With LAK on r2SCAN geometries, we obtain for an O atom (bonded to 1 In, 1 Ga and 1 Zn; 3.19 Å from the defect) at an O vacancy holding one H (charge -1; as H on metal; the missing O was bonded to 3 In; nearest metals In at 1.9 Å, In at 1.9 Å, In at 2.0 Å, Zn at 2.9 Å and Ga at 3.5 Å) in non-crystalline InGaZnO4 formed by cooling at 3 kelvin per picosecond (remark: such values missed their lab check; a learned potential made the glass; metals trap two of the electrons, and in HSE06 such forms are almost never as stable as charge +1; includes a lasting rearrangement of the glass) a C_Q (e²qQ/h) of ¹⁷O of 4.31 MHz.